Computed values

Pt4AlGa3Ge4 [P-43m], +2% uniaxial strain along [001], other dimensions held by HSE → DOS within ~0.4 eV of E_F 0.261 states/eV per atom, strain-induced change in total energy 3.431 meV atom⁻¹, uniaxial normal stress (compression negative) 3.099 GPa
Sc4C2SbAs [P-6m2] by HSE → DOS within ~0.2 eV of E_F 0.228 states/eV per atom
SiSSe [Cmmm, #65] by r²SCAN-L (remark: doubtful: it includes the strain energy of another functional's geometry) → energy difference ΔE with respect to the C2/m phase 5.42 meV atom⁻¹
Ti4Zr3VGe4 [I-42m, #121] by r²SCAN → average volume per atom 18 Å³/atom